Computed values

Crystal; Space group; Theory; Density [g/cm^3]; Formation energy ΔE_cp relative to the most competing phases [meV per atom]; Cohesion energy [eV per atom]
tetragonal Sr5P2O2; No. 123; DFT-r2SCAN; 3.82; 141; 4.29